Calculated properties

We ran ωB97M-V/SMD//B3LYP-D4 on the second intermediate in the aqueous cleavage of the Ge-Si bond of Ge(SiH3)(OH)F-SiH3 (a cluster model of SiGe) by F⁻ (3 further explicit waters, etchant at 1 mol/L, associative path; at this point: with the bond broken and a new group on the center) and found that its IAO partial charge of the central Ge is 1.39 e and its partial charge on the leaving silicon from intrinsic atomic orbital analysis is -0.28 e.
When the second transition state in the aqueous cleavage of the Ge-Ge bond of GeH2(GeH3)-GeH3 (a cluster model of germanium) by water (2 further explicit waters, in pure water, direct path with no adduct; at this point: 2 H transfers) is calculated with ωB97M-V/SMD//B3LYP-D4, the IAO partial charge of the central Ge is 0.69 e and the partial charge on the leaving germanium from intrinsic atomic orbital analysis is -0.34 e.
We ran ωB97M-V/SMD//B3LYP-D4 on the second intermediate in the aqueous cleavage of the Ge-Ge bond of Ge(OH)-Ge at a corner of a ten-atom cage cut from germanium and capped with H, as on a (111) face (a cluster model of germanium) by water (3 further explicit waters, in pure water, associative path; at this point: with the bond broken and a new group on the center) and found that its IAO partial charge of the central Ge is 0.91 e and its partial charge on the leaving germanium from intrinsic atomic orbital analysis is -0.35 e.